rev-vdW-DF2 gives HF adsorbed on bare ZrN(100) (coverage 0.73 per nm², reacted: split into F (on Zr) and H (on Zr), 1 F-H bond opened) a shortest interfacial F-Zr bond, adsorbate F to substrate Zr of 1.97 Å.